compound & symmetry & system & theory & remark & volume [Å³/atom] \\
\hline
cubic intermetallic Nb2TaMo & Fm-3m & - & SevenNet-l3i5 (machine-learned potential) & - & 17.5 \\
orthorhombic Ge1 Si2 Sn1 & Pmm2 & - & GFN1-xTB (tight binding) & - & 24.7 \\
Y5Te7 & C2/m & - & PBEsol & - & 30.8 \\
MnFeCo3Ni3 & P4mm & +1.2% biaxial strain in the (001) plane & PET-OMat-S (machine-learned potential) & - & 11.2 \\
monoclinic intermetallic Pt2NiAg3 & C2/m & - & MACE-MPA-0 (machine-learned potential) & - & 15.8 \\
PdCrSe4 & P2/m & - & r2SCAN+rVV10 & - & 20.3 \\
Ba2LaTaO6 & R-3 & -0.75% uniaxial strain along [1-100] & PBEsol & - & 15.9 \\
rhombohedral RuInF6 (ruthenium indium fluoride) & R-3m & - & optPBE-vdW & not the ground state & 15.7 \\
Pd6Cd & R-3 & - & r2SCAN & - & 15.6 \\
triclinic C4H10N4Te2 & P-1 & at 4 GPa & r2SCAN+D3(BJ)-ATM & - & 9.7 \\
MgSn5O6 & P4mm & at 3 GPa & PET-MAD-S 1.6+D3(BJ) (machine-learned potential) & - & 16.0 \\
cubic KYbBr3 (potassium ytterbium bromide) & Pm-3m & under biaxial strain of +1.5% in the (111) plane & MACE-MPA-0 (machine-learned potential) & - & 37.6 \\